{"formula": "F3SrTl", "sg": "R3c, no. 161", "xc": "r²SCAN", "CBM effective mass [m_e]": 0.57}
{"formula": "NaS6Ta", "sg": "Cc, no. 9", "xc": "r²SCAN", "CBM effective mass [m_e]": 4.10}
{"formula": "F6InNb", "sg": "R-3, no. 148", "xc": "r²SCAN", "CBM effective mass [m_e]": 8.40}
{"formula": "Cs2CuO8Se2", "sg": "P-1, no. 2", "xc": "r²SCAN", "CBM effective mass [m_e]": 49.00}
{"formula": "DyEu2NbO6", "sg": "I4/m, no. 87", "xc": "r²SCAN", "CBM effective mass [m_e]": 1.30}
{"formula": "CuSSe2SrY", "sg": "Cmcm, no. 63", "xc": "r²SCAN", "CBM effective mass [m_e]": 0.57}
{"formula": "CaCeN2", "sg": "R-3m, no. 166", "xc": "r²SCAN", "CBM effective mass [m_e]": 8.90}
{"formula": "Na3Ti2VTe6", "sg": "C2/m", "xc": "r2SCAN+rVV10", "CBM effective mass [m_e]": 1.80}
{"formula": "Ba2LiTe5U", "sg": "Cmc21, no. 36", "xc": "r2SCAN+rVV10", "CBM effective mass [m_e]": 3.40}
{"formula": "Cs3O6PaZn2", "sg": "P-3m1, no. 164", "xc": "r²SCAN", "CBM effective mass [m_e]": 1.30}
{"formula": "FeLi2O7P2", "sg": "P21, no. 4", "xc": "r2SCAN+U", "CBM effective mass [m_e]": 39.00}
{"formula": "Ag2PdCr2S6", "sg": "C2/m", "xc": "r²SCAN", "CBM effective mass [m_e]": 1.40}
{"formula": "AgMnO8P2", "sg": "C2/m, no. 12", "xc": "r2SCAN+U", "CBM effective mass [m_e]": 1.60}
{"formula": "Cs3KSe2", "sg": "P-4m2", "xc": "r2SCAN+rVV10", "CBM effective mass [m_e]": 0.35}
{"formula": "CsMn(HSO4)(SO4)·2H2O", "sg": "P1, no. 1", "xc": "r2SCAN+U", "CBM effective mass [m_e]": 0.51}
{"formula": "Ba2Ag8S7", "sg": "Pmn21", "xc": "r²SCAN", "CBM effective mass [m_e]": 0.49}
{"formula": "O8Rb3SmV2", "sg": "P-3m1, no. 164", "xc": "r²SCAN", "CBM effective mass [m_e]": 1.50}
{"formula": "AuF6Ta", "sg": "R-3, no. 148", "xc": "r²SCAN", "CBM effective mass [m_e]": 0.89}
{"formula": "Cl5CsPd2", "sg": "Pnma, no. 62", "xc": "r2SCAN+rVV10", "CBM effective mass [m_e]": 2.90}
{"formula": "Cs3NdSb2O6", "sg": "P-3m1", "xc": "r²SCAN", "CBM effective mass [m_e]": 1.60}
{"formula": "CaIn2O4", "sg": "Fd-3m", "xc": "r²SCAN", "CBM effective mass [m_e]": 0.32}
{"formula": "BaF6Ge2", "sg": "C2/c, no. 15", "xc": "r²SCAN", "CBM effective mass [m_e]": 3.20}
{"formula": "Np3S5", "sg": "Pnma", "xc": "r²SCAN", "CBM effective mass [m_e]": 8.40}
{"formula": "Bi2Cu2O2STe", "sg": "P4mm, no. 99", "xc": "r²SCAN", "CBM effective mass [m_e]": 0.39}